DFT results

Task: estimate the HSE06-D3(BJ)//r2SCAN+rVV10 result for a neutral As atom on N's site in H-terminated GaN(0001) (fractional H surface coverage 0.75, slab supercell with 1.05 nm² surface area per side) (remark: r2SCAN+rVV10 missed its lab check; includes a rearrangement of the surface).
Answer: energy of the atom in the fourth layer relative to the sixth layer -0.35 eV